Computed values

compound  case  functional  remark  ¹⁷O NMR quadrupolar coupling parameter C_Q [MHz]  EFG asymmetry parameter η
a-In–Ga–Zn–O with cation ratio In:Ga:Zn = 10:1:1  O atom (bonded to 2 In and 1 Ga; 2.65 Å from the defect) at interstitial H (charge -1; as H on metal; nearest metals In at 1.8 Å, In at 2.7 Å, In at 2.7 Å, In at 3.1 Å and In at 3.1 Å)  r2SCAN meta-GGA  such values missed their lab check; a learned potential made the glass; usually not the lowest form at this charge  4.88  0.33